At the TASK on r2SCAN+rVV10 geometries level, a shorted capacitor of polar (Pca21) Hf0.5Zr0.5O2 (001) between W(110) electrodes (8 cation planes thick, ordered alloy, bcc W strained to fit the film, single domain, polarization counted from cubic fluorite, with Si in place of all the outermost cations at its top interface, polarized away from the top interface) (remark: not checked against measurements; an interface reacted) shows an out-of-plane electric field in the film (negative when opposite to the polarization) of 1.2 MV/cm.
At the PW6B95-D3(BJ)//ωB97X-D3(BJ) level, the gas-phase reaction VOCl3 + (CH3)3CNH2 → VO((CH3)3CNH)Cl2 + HCl (remark: the same calculation in ωB97M-V missed its lab check on activation energies) shows an enthalpy of activation at 298 K (singlet pathway, from separated reactants) of 42.9 kJ/mol.
At the DFT (r2SCAN) level, a 3C-SiC crystal (F-43m) with 1.5×10²¹ sulfur atoms per cubic centimeter incorporated on 3.12% of its carbon sites (neutral dopants on a regular lattice, r2SCAN cell of the dopant-free crystal, SOC off) (remark: the same calculation in HSE06 missed its lab check; the mass is rough, as the band is strongly mixed) shows an optical effective mass of the conduction electrons of 0.415 mₑ and an unscreened plasma energy ħω_p of 3.17 eV.
According to HISS, an O vacancy with added H near the interface of monoclinic HfO2(001) on amorphous SiO2 (at a depth of 2.0 Å in amorphous SiO2 from interface 1) (remark: one site in one model; the passivant doesn't stay bonded at the defect; includes a wider rearrangement of the stack; the same calculation in HSE06 missed its lab check) has a CTL (+3/+1) relative to the m-HfO2 VBM of 3.36 eV.
According to PBEsol ΔSCF on r2SCAN+rVV10 geometries, a C atom (in C2H5Al; bonded to 3 H and C) of reacted AlEt3 (split into C2H5Al (on Pd) and 2 × C2H5 (on Pd)) on clean (111) surface of palladium (surface coverage 0.95 nm⁻²) (remark: not checked against measurements; other products may be lower; a charge-transfer final state, so the main line may lie higher) has a core-level C 1s binding-energy shift (relative to C bonded to 3 H and C in gaseous AlEt3, after adding the adsorbate-free surface's work function) of -0.50 eV.
According to r2SCAN+rVV10, the reaction O(surface) + Cl2(g) → 2 Cl(surface) + 1/2 O2(g) on initially bare tetragonal SrTiO3(001), TiO2-ended, after replacing 7.4 O per nm² by 2 Cl each (1.21 nm² cell) (remark: not checked against measurements; a rebuilt layer, which a real surface needn't reach) has an avg. reaction energy, zero to current coverage of -0.62 eV.
According to hybrid DFT (HSE06), the B_C-B_C complex in 3C-SiC (3C polytype, charge -1, spin 1/2, about C2v symmetry, nucleus: C with 4 Si at 1.87 to 1.90 Å, 3.11 Å from the atom with the most spin, mean of 4 alike) has a ¹³C hyperfine tensor eigenvalue with the smallest absolute value of 0.48 MHz, a middle principal component of the carbon-13 HFC tensor (ordered by magnitude) of 0.70 MHz, a ¹³C hyperfine principal value Azz (largest in magnitude) of 3.70 MHz and a core-polarization correction to the ¹³C Fermi-contact hyperfine coupling of -1.03 MHz.
According to DFT (r2SCAN), vacancy-mediated migration of Na in cubic AuAl2 [#225] (substitutional on the Al site, paired with V_Al) has a Bader charge on Na at the saddle point of 0.78 e, a magnetic moment of Na at the transition state of 0 Bohr magnetons, a relaxation volume at the saddle point of 9.8 Å^3, a d_min(Na-Au) at the TS of 2.69 Å and a d_min(Na-Al) at the TS of 3.09 Å.
According to ωB97X-D3(BJ), the transition state of the gas-phase ligand exchange Sc(Me-amd)Cp2 + Si2H6 → ScHCp2 + CH3NC(CH3)N(CH3)SiH2SiH3 (singlet path, step 1 of 2; Me-amd: N,N'-dimethylacetamidinate) has an absolute value of the imaginary frequency of 78 cm-1, a length of the additional Sc-Si bond between the two reactants of 3.08 Å, a MBO(Sc–Si) for the additional bond between reactants 1 and 2 of 0.19 and a sum of Hirshfeld atomic charges Σq over the fragment from reactant 1 of 0.07 e.
At the DD-r2SCAN level, the H_i-Mg_Hf complex in monoclinic HfO2 (total magnetic moment 0 μB for q = +1 and 1 μB for q = 0) (remark: one charge is never the lowest (negative U); from an extrapolated curve; such values missed their lab check) shows a structural relaxation energy of the q = +1 state from the atomic positions of the q = 0 state of 3.29 eV and a structural relaxation energy of the q = 0 state from the atomic positions of the q = +1 state of 4.44 eV.
According to r2SCAN+rVV10, the reaction Si-H* + Si(NMe2)4 → Si-Si(NMe2)3* + HNMe2 (ligand exchange on a hydrogen-ended surface) on hydrogen-passivated Si(100)-2×1 surface with one H bonded to each dimer Si atom (A_cell = 1.18 nm²) (remark: not checked against measurements) has an initial-state adsorption energy ΔE_ads (negative if energetically favourable) of -0.61 eV, a net energy change from isolated reactants to isolated products of 0.10 eV, an E(adsorbed products before desorption) − E(separated reactants) of -0.31 eV and an energy of desorption of the volatile reaction product of 0.41 eV.
According to r2SCAN+rVV10, polar orthorhombic (Pca21) HfO2 with Ca on 6.25% of the cation sites and W on 6.25% of the cation sites (stress-free, one Hf28Ca2W2O64 SQS, monodomain, 1 = long axis, 3 = polarization direction with fluorite as the nonpolar reference) (remark: not checked against measurements) has a 33 component of the piezoelectric stress tensor e of -1.46 C/m2, a 31 component of the piezoelectric stress tensor e of -1.89 C/m2, a 32 component of the piezoelectric stress tensor e of -1.49 C/m2, a 15 component of the piezoelectric stress tensor e of -0.25 C/m2 and a 24 component of the piezoelectric stress tensor e of 0.66 C/m2.